When the reaction MoHOBr2* + H2 → MoH2OBr* + HBr on Si(100)-(2×1), with one H on each dimer atom, carrying the product of MoO2Br2 → MoOBr2(H)* + O* (with what it took from the surface in brackets) (A = 1.18 nm² per cell) is calculated with optB88-vdW//r2SCAN+rVV10 (remark: not checked against measurements), the activation barrier (from the adsorbed state) is 1.01 eV, the transition-state energy (relative to the separated reactants) is 0.93 eV, the reaction energy (from the separated reactants to the adsorbed products) is 0.57 eV, the reaction energy (from the separated reactants to the separated products) is 0.87 eV and the desorption energy of the gaseous product is 0.30 eV.
When the reaction Si2H6(g) → Si2H5* + H* (dissociative adsorption) at the two atoms of one dimer (bare Si and bare Si) on clean Si0.5Ge0.5(001)-(2×1) strained to Si (−2.0%) (A = 2.36 nm² per surface cell) is calculated with RPBE//r2SCAN+rVV10 (remark: r2SCAN+rVV10 missed its lab check on barriers; one random arrangement of the alloy), the activation barrier (from the adsorbed state) is 0.29 eV, the transition-state energy (relative to the separated reactants) is 0.39 eV, the reverse barrier is 1.89 eV and the overall barrier (largest rise from any state to a later one) is 0.39 eV.
When the reaction O-AlEt2* → O-AlHEt* + CH2=CH2 (β-hydride elimination; following O-H* + AlEt3 → O-AlEt2* + C2H6; the grafted Al is bonded to one O and one OH of the surface) on α-cristobalite SiO2(101) with 4.9 Q3 silanols (single Si-OH) per nm² (A = 1.63 nm² per surface cell) is calculated with rev-vdW-DF2//r2SCAN+rVV10 (remark: not checked against measurements), the activation barrier is 1.86 eV and the reverse barrier (from the adsorbed products) is 0.52 eV.
We ran RPBE//r2SCAN+rVV10 on the ligand transfer O* + Hhfac → O-H* + hfac*, which hands hfac to a top Al atom (originally bonded to 3 O) on clean α-Al2O3(0001) surface (surface area of 1.37 nm² per cell) (remark: not checked against measurements; a barrierless path may exist; a higher saddle may lie on the way; a lower path may exist; the saddle covers only a later part of the step; the saddle may be that of another motion) and found that its activation barrier (from the start of the path) is 0.52 eV, its transition-state energy (relative to the separated reactants) is -0.49 eV and its overall barrier (largest rise from any state to a later one) is 0.56 eV.
When the reaction Hf(NMe2)3* → Hf(NMe2)2* + NMe2* (further dissociation; following Hf(NMe2)4 → Hf(NMe2)3* + NMe2*; the grafted Hf is bonded to one N of the surface) on bare β-phase Si3N4 (0001) surface (A = 1.50 nm² per surface cell) is calculated with rev-vdW-DF2//r2SCAN+rVV10 (remark: not checked against measurements; a lower path may exist; other bonds change too), the activation barrier (from the start of the path) is 3.59 eV, the reverse barrier is 2.24 eV and the overall barrier (largest rise from any state to a later one) is 3.59 eV.
When the reaction Ru(EtCp)(NC4H4) → Ru(EtCp)* + NC4H4* (Ru(EtCp)(NC4H4) = (ethylcyclopentadienyl)(pyrrolyl)ruthenium) on clean ruthenium (0001) surface (A = 1.01 nm² per cell) is calculated with RPBE//r2SCAN+rVV10 (remark: r2SCAN+rVV10 missed its lab check on barriers; a higher saddle may lie on the way; crowded by its periodic images; the adsorbed molecule has a nearly broken bond), the activation barrier (from the adsorbed state) is 0.59 eV.